Crystal	Case	Method	Remark	Initial-state O 1s core-level binding energy shift relative to the O average in the defect-free film [eV]	Initial-state oxygen 1s core-electron binding energy minus that of the same atom without the defect [eV]
amorphous In-Ga-Zn oxide (In:Ga:Zn = 1:3:2)	O atom (bonded to 2 Ga and 1 Zn; 2.78 Å from the defect) at an O vacancy (charge 0; the missing O was bonded to 3 Ga; nearest metals Ga at 1.4 Å, Ga at 1.6 Å, Ga at 3.3 Å, Zn at 3.3 Å and Zn at 3.3 Å)	r²SCAN	not checked against measurements; a learned potential made the glass; with the core hole its sign may differ	-0.27	-0.22
non-crystalline InGaZnO4	O atom (bonded to 2 In and 1 Ga; to 2 In, 1 Ga and 1 Zn without the defect; 3.46 Å from the defect) at interstitial H (charge -1; as a hydroxyl; nearest metals Zn at 2.3 Å, Ga at 2.3 Å, In at 2.6 Å, Ga at 2.7 Å and Ga at 3.2 Å)	r²SCAN	not checked against measurements; a learned potential made the glass; it may ionize in a larger cell; metals trap two of the electrons, and in HSE06 such forms are almost never as stable as charge +1; includes a lasting rearrangement of the glass; without the cell's charged background, about 0.2 eV higher per unit of positive charge; with the core hole its sign may differ	-0.48	-0.39
amorphous indium gallium zinc oxide with an atomic ratio of In:Ga:Zn = 5:1:6	O atom (bonded to 2 In and 1 Ga; 3.59 Å from the defect) at an O vacancy (charge 0; the missing O was bonded to 4 In; nearest metals In at 1.5 Å, In at 2.1 Å, In at 2.2 Å, In at 2.6 Å and Zn at 3.7 Å)	r²SCAN	not checked against measurements; a learned potential made the glass; with the core hole its sign may differ	-0.01	-0.21
amorphous In-Zn oxide (In:Zn = 1:3)	O atom (bonded to 3 In and 1 Zn; 3.88 Å from the defect) at an O vacancy (charge 0; the missing O was bonded to 2 In and 2 Zn; nearest metals Zn at 1.5 Å, In at 1.9 Å, In at 2.4 Å, Zn at 2.6 Å and Zn at 3.0 Å)	r²SCAN	not checked against measurements; a learned potential made the glass; it may ionize in a larger cell; includes a lasting rearrangement of the glass; with the core hole its sign may differ	-0.51	-0.14
amorphous indium gallium zinc oxide with an atomic ratio of In:Ga:Zn = 4:2:3	O atom (bonded to 1 In, 1 Ga and 1 Zn; 2.50 Å from the defect) at an O vacancy holding two H (charge 0; as two H on metals; the missing O was bonded to 3 In; nearest metals In at 2.0 Å, In at 2.2 Å, In at 2.3 Å, Ga at 3.0 Å and Zn at 3.1 Å)	r²SCAN	not checked against measurements; a learned potential made the glass; with the core hole its sign may differ	-0.17	-0.10
amorphous In-Ga-O with In:Ga = 2:1	O atom (bonded to 3 In and 1 Ga; 3.30 Å from the defect) at interstitial H (charge -1; as a hydroxyl; nearest metals Ga at 2.4 Å, In at 2.6 Å, In at 2.6 Å, Ga at 2.8 Å and In at 2.9 Å)	r²SCAN	not checked against measurements; a learned potential made the glass; metals trap two of the electrons, and in HSE06 such forms are almost never as stable as charge +1; without the cell's charged background, about 0.2 eV higher per unit of positive charge; with the core hole its sign may differ	0.48	0.20
amorphous In-Ga-O with In:Ga = 1:2	O atom (bonded to 3 Ga; to 1 In and 2 Ga without the defect; 2.35 Å from the defect) at an O vacancy holding one H (charge +1; as H on metal; the missing O was bonded to 4 Ga; nearest metals Ga at 1.8 Å, Ga at 2.0 Å, Ga at 2.2 Å, Ga at 2.2 Å and Ga at 3.3 Å)	r²SCAN	not checked against measurements; a learned potential made the glass; without the cell's charged background, about 0.2 eV higher per unit of positive charge; with the core hole its sign may differ	0.19	0.15
amorphous In-Ga-Zn oxide (In:Ga:Zn = 3:1:1)	O atom (bonded to 3 In; 2.95 Å from the defect) at interstitial H (charge -1; as H on metal; nearest metals In at 1.7 Å, In at 2.1 Å, In at 3.1 Å, In at 3.5 Å and Ga at 4.0 Å)	r²SCAN	not checked against measurements; a learned potential made the glass; usually not the lowest form at this charge; includes a lasting rearrangement of the glass; without the cell's charged background, about 0.2 eV higher per unit of positive charge; with the core hole its sign may differ	-0.79	-0.13